Compound & Space group & Case & Method & Remark & Defect formation enthalpy ΔH_f [eV] \\
\hline
intermetallic PtCuAl & P-3m1 & neutral copper vacancy (site 2 of 2), vs. pure elements, 36 atoms/cell & PET-OMat-S (machine-learned potential) & - & 0.2 \\
ZnInGeN3 & P21 & neutral zinc on the germanium site, vs. pure elements, 36 atoms/cell & r2SCAN meta-GGA & - & 3.6 \\
Hf2Fe3Sn & P63/mmc & neutral Sn-on-Hf antisite, 36-atom cell, from the pure elements & PET-OMat-S (machine-learned potential) & - & 1.1 \\
barium manganese sulfide Ba2MnS3 & Pnma & neutral manganese vacancy, vs. pure elements, 48 atoms/cell & DFT (PBEsol) & not the ground state & 1.7 \\
lithium iridium oxide Li5IrO4 & C2/m & neutral lithium vacancy (site 2 of 3), vs. pure elements, 30 atoms/cell & MACE-MPA-0 (machine-learned potential) & - & 2.3 \\
rock-salt YP & - & neutral interstitial yttrium, 32-atom supercell, Y-rich conditions & DFT (PBEsol) & - & 3.8 \\
intermetallic NiAg2Al4 & I4mm & neutral nickel on the silver site (site 2 of 2), vs. pure elements, 35 atoms/cell & HSE06 hybrid DFT & doubtful: it includes the strain energy of another functional's geometry & -0.8 \\
SiO2 & P1 & neutral carbon interstitial defect, 24-atom supercell, O-rich conditions & r2SCAN meta-GGA & - & 4.3 \\